reconstructed bare monoclinic HfO₂(001) with O then replaced by S at 2.8 per nm², recoil ejection of HfS from the surface, kick along the outward normal to the group HfS as a whole with ligands that it shared with its neighbours, which has 4 Hf-O, 1 Hf-S and 1 S-Hf bonds to the surface and whose Hf lies 1.16 Å below the highest atom, 1.06 nm² cell at 0 K, one trajectory after a recoil of 18.43 eV, the departing fragment being the kicked atoms with any ligands that hung on them, less any that have broken away; r2SCAN molecular dynamics; force pulling the departing fragment back at t = 14.19 fs: 6.15 eV/Å; force pulling the departing fragment back at t = 26.15 fs: 5.94 eV/Å; force pulling the departing fragment back at t = 41.77 fs: 4.90 eV/Å; force pulling the departing fragment back at t = 59.04 fs: 3.83 eV/Å; force pulling the departing fragment back at t = 77.04 fs: 3.56 eV/Å; force pulling the departing fragment back at t = 101.03 fs: 4.13 eV/Å
initially clean W(110) with 10.6 H atoms added per nm², recoil ejection of WH from the surface, kick along the outward normal to the group WH as a whole with ligands that it shared with its neighbours, which has 10 W-W, 2 W-H and 2 H-W bonds to the surface and whose W lies 1.06 Å below the highest atom, 0.85 nm² cell at 0 K, one trajectory after a recoil of 11.46 eV, the departing fragment being the kicked atoms with any ligands that hung on them, less any that have broken away; r2SCAN molecular dynamics; force pulling the departing fragment back at t = 170.28 fs: 0.32 eV/Å; force pulling the departing fragment back at t = 222.61 fs: 0.49 eV/Å; force pulling the departing fragment back at t = 281.18 fs: 0.21 eV/Å